Computed values

Q: What does PET-OMat-S (machine-learned potential) give for MoCs2Cl3Br3 (R3m, #160)?
A: The G_H is 4.01 GPa, the Hill Young's modulus E_H is 10.41 GPa, the elastic constant C11 is 14.98 GPa, the elastic constant C12 is 5.94 GPa, the elastic constant C13 is 5.05 GPa and the elastic constant C33 is 15.41 GPa.

Task: estimate the DFT-PBEsol result for Al4Te2SeS (Cm, #8).
Answer: avg. 1NN shell distance (Al site) 3.232 angstrom

Task: estimate the DFT (LDA) result for Ga2AsBr (R3m, #160) (ε_biax = -1% in the (0001) plane) (remark: without LO-TO splitting).
Answer: ω_max(Γ) 291 cm⁻¹

Task: estimate the SevenNet-0 (machine-learned potential) result for Co3Fe13 (P4/mmm, #123) (ε_biax = -3% in the (001) plane).
Answer: total energy per atom referenced to zero strain 4.313 meV atom⁻¹ and mean in-plane normal stress in the tension-positive convention -1.691 GPa